Calculated properties

1. MnFeNi2Ge2 [P-3m1], 1 + 1 superlattice: PET-OMat-S (machine-learned potential) bulk modulus 125 GPa
2. trigonal intermetallic CoPt₂Cu₃ [P3m1, trigonal]: EAM (force field) bulk modulus 155 GPa
3. orthorhombic KNaLi₂Te₂ (potassium sodium lithium telluride) [Pccm, orthorhombic], 2 + 2 superlattice: MACE-MPA-0+D3(BJ) (machine-learned potential) bulk modulus 27 GPa
4. tetragonal Th₂N₂BrCl [P4mm, tetragonal], 1 + 1 superlattice: PET-MAD-S 1.6 (machine-learned potential) bulk modulus 63 GPa
5. tetragonal HfScN₂ (hafnium scandium nitride) [P4/mmm, tetragonal], 3 + 3 superlattice: DFT (PBE) bulk modulus 231 GPa
6. tetragonal CsSc₂CAs [P4mm, tetragonal]: PET-OMAD-S (machine-learned potential) bulk modulus 33 GPa
7. rhombohedral Mo₂S₂TeSe [R3m, rhombohedral], 1 + 1 superlattice: PET-OMat-S+D3(BJ) (machine-learned potential) bulk modulus 58 GPa
8. Be2Fe2CoNiSi2 [P-4m2], 1 + 1 superlattice: SevenNet-0 (machine-learned potential) bulk modulus 195 GPa
9. Zr3Nb3Hg2 [P321], 3 + 3 superlattice: SevenNet-0 (machine-learned potential) bulk modulus 111 GPa
10. orthorhombic intermetallic MoNiCuIr [Pmmm, orthorhombic]: PET-OMat-S (machine-learned potential) bulk modulus 240 GPa
11. BaCaNCl [R3m]: DFT (PBE) bulk modulus 47 GPa